Task: estimate the mBEEF result for orthorhombic In2SnGeP4 (Fmm2, #42) (-3% (001) biaxial strain).
Answer: N(E) within ~0.2 eV of E_F 0.126 states/eV per atom

Q: What does hybrid DFT (HSE06) give for monoclinic SnCd2GeP2Sb2 (C2, #5)?
A: The calculated minimum direct band gap is 0.399 eV.

Q: What does DFT (PBEsol) give for tetragonal CrZnSi4O10 (P4/ncc, #130)?
A: The formation energy per atom is -2.43 eV atom⁻¹.

Task: estimate the DFT (PBEsol) result for rhombohedral NiMn3S6 (R-3, #148).
Answer: N(E) within ~0.2 eV of E_F 0.658 states/eV per atom, spin polarization near the Fermi level -27.57 % and maximum spin magnetic moment on a single atom 2.410 μ_B

Q: What does MACE-MPA-0 (machine-learned potential) give for Hf4CO (I41md)?
A: The volume is 15.8 Å^3/atom.

Task: estimate the DFT (PBEsol) result for tetragonal Bi5InCa2 (I4/mmm, #139).
Answer: minimum optical phonon frequency ω_min at the Γ point (imaginary modes negative) 36.60 cm⁻¹

Task: estimate the optPBE-vdW result for orthorhombic PdPt2LaCa2Ge3 (Amm2, #38).
Answer: formation energy per atom -0.86 eV atom⁻¹

Q: What does MACE-MPA-0 (machine-learned potential) give for orthorhombic Co3Cr (Pmmm, #47)?
A: The compression modulus is 217 GPa.

Task: estimate the DFT (PBEsol) result for orthorhombic In6NSb5 (Pmmm, #47).
Answer: optical reflectivity at a wavelength of 589 nm 76.28 %, n at 589 nm 2.414, n at 193 nm 0.343 and optical extinction coefficient at a wavelength of 193 nm 2.049

Task: estimate the hybrid DFT (HSE06) result for monoclinic Al2K2S3Te (C2, #5).
Answer: average K-site bond length (4 nearest neighbors) 3.245 Å

Task: estimate the DFT (PBEsol) result for orthorhombic Ir4RuSi5 (Cmmm, #65).
Answer: N(E) within ~0.2 eV of E_F 0.338 states/eV per atom

Task: estimate the DFT (r2SCAN) result for cubic Ag3Co (Pm-3m, #221).
Answer: N(E) within ~0.2 eV of E_F 0.308 states/eV per atom and maximum spin magnetic moment on a single atom 2.027 μ_B

Task: estimate the hybrid DFT (HSE06) result for monoclinic VMo4STe9 (Cm, #8).
Answer: calculated band gap 0.00 eV

Task: estimate the DFT (PBEsol) result for monoclinic Nb2VAlO8 (Cm, #8) (spin-polarized, FM).
Answer: volume 12.1 Å^3/atom

Task: estimate the SCAN result for rhombohedral SnSiC2 (R3m, #160) (remark: doubtful: it includes the strain energy of another functional's geometry).
Answer: formation energy per atom 0.65 eV atom⁻¹

Q: What does DFT (PBEsol) give for Pt7In (Fm-3m)?
A: The formation energy per atom is -0.18 eV atom⁻¹.

Task: estimate the DFT (PBEsol) result for orthorhombic SnNiCuSe4 (Imma, #74).
Answer: volume 20.6 Å^3/atom

Q: What does PBEsol+DMFT give for cubic Ru7Ta (Fm-3m, #225)?
A: The largest lasting magnetic moment of any d shell in the paramagnetic regime is 0.126 μ_B, the largest unscreened (instantaneous) d-shell local moment is 1.597 μ_B and the quasi-particle mass in units of the bare band mass is 1.209.

Q: What does rMS-RPBEl give for monoclinic SiSSe (P21/c, #14) ([001] axis strained uniaxially by -2%)?
A: The reciprocal of the direction-averaged inverse hole effective mass is 1.531 mₑ.

Task: estimate the DFT (r2SCAN) result for monoclinic Tl2Li2SiS6 (Cc, #9).
Answer: formation energy per atom -0.80 eV atom⁻¹

Task: estimate the BEEF-vdW result for ZnBi2Te (R3m).
Answer: volume 36.7 Å^3/atom

Q: What does hybrid DFT (HSE06) give for La3CuHfSe7 (P63)?
A: The calculated band gap is 2.67 eV.

Q: What does SevenNet-l3i5 (machine-learned potential) give for tetragonal FeMnYGe2 (I-4m2, #119) (+1.5% (001) biaxial strain)?
A: The E_strained − E_unstrained is 3.385 meV per atom and the direction-averaged in-plane stress σ_ip (positive for tension) is 2.130 GPa.

Q: What does MACE-MPA-0 (machine-learned potential) give for monoclinic Al2Ti2C3 (C2/m, #12)?
A: The compression modulus is 152 GPa.